First-principles data

K2TiPoO6 in Fm-3m; r²SCAN; average volume per atom 13 A^3/atom
Y4AuAsSe2 in P2/m, -0.8% uniaxial strain along [010]; r²SCAN; average volume per atom 25 A^3/atom